Simulation summary

Calculations on the reaction O-H* + Ru(acac)3 → O-Ru(acac)2* + Hacac (Ru(acac)3 = tris(acetylacetonato)ruthenium) at a full inhibitor layer of acetic acid (bound by AcOH + OH* → C2H3O2* + H2O; 0.7 per nm²) on methylated amorphous SiO₂ as a model for SiOCH, with 2.8 Si–CH₃ nm⁻² and 1.4 OH nm⁻² (A = 1.45 nm² per cell) with r2SCAN+rVV10 (remark: not checked against measurements; crowded by its periodic images; one patch of a glass that a learned potential made; the slab may have a lower form) yield an activation barrier (from the adsorbed state) of 2.35 eV. With r2SCAN+rVV10, we obtain for the reaction GeCl4 → GeCl3* + Cl* (opening one of the surface's Si-Si bonds) on silicon (100) surface, 2×1 dimer reconstruction, with one hydrogen atom on each dimer atom (A = 1.18 nm² per cell) (remark: this method missed its lab check on barriers; from a constrained structure, not a true saddle) an activation barrier (from the adsorbed state) of 1.62 eV and a transition-state energy (relative to the separated reactants) of 1.29 eV.